Calculated properties

* O<sub>21</sub>Tl<sub>2</sub>V<sub>8</sub> (space group C2/m): DFT (r2SCAN) (remark: has imaginary modes) ε<sub>∞</sub> 5.64, refr. index 2.37, birefringence 0.430, below-gap reflectance 0.166, electronic polarisability 58.9 Å³ per formula unit, ω<sub>LO</sub>,max 1081 cm^-1
* Ca<sub>2</sub>MoO<sub>5</sub> (space group C2): hybrid DFT (HSE06) ε<sub>∞</sub> 3.36, refr. index 1.83, birefringence 0.125, below-gap reflectance 0.087, electronic polarisability 12.7 Å³ per formula unit
* triple perovskite Ba<sub>3</sub>Nb<sub>2</sub>NiO<sub>9</sub>: r²SCAN+U and HSE06 ε<sub>∞</sub> 4.58, ionic contribution to the dielectric constant 29.6, refr. index 2.14, birefringence 0.022, below-gap reflectance 0.132, electronic polarisability 26.5 Å³ per formula unit
* inverse spinel Al<sub>2</sub>NiO<sub>4</sub> (space group Imma): PBEsol+U ε<sub>∞</sub> 3.64, ionic contribution to the dielectric constant 5.41, refr. index 1.91, birefringence 0.015, below-gap reflectance 0.098, electronic polarisability 7.44 Å³ per formula unit [experiment: Al2NiO4 (Fd-3m): refractive index = 1.875 (at 589 nm)]
* GaH<sub>2</sub>K (space group Cmcm): DFT (r2SCAN) ε<sub>∞</sub> 5.23, ionic contribution to the dielectric constant 3.15, refr. index 2.29, birefringence 1.150, below-gap reflectance 0.153, electronic polarisability 10.0 Å³ per formula unit
* NaCaP3O9 (space group P-1): DFT (r2SCAN) ε<sub>∞</sub> 2.49, ionic contribution to the dielectric constant 3.61, refr. index 1.58, birefringence 0.029, below-gap reflectance 0.050, electronic polarisability 13.8 Å³ per formula unit
* As<sub>2</sub>BaSr<sub>2</sub> (space group P-3m1): hybrid DFT (HSE06) ε<sub>∞</sub> 6.41, refr. index 2.53, birefringence 0.067, below-gap reflectance 0.188, electronic polarisability 27.5 Å³ per formula unit
* O<sub>10</sub>P<sub>2</sub>Ti<sub>2</sub>V (space group P2<sub>1</sub>/c): r²SCAN+U and HSE06 ε<sub>∞</sub> 4.16, ionic contribution to the dielectric constant 7.87, refr. index 2.04, birefringence 0.196, below-gap reflectance 0.117, electronic polarisability 21.5 Å³ per formula unit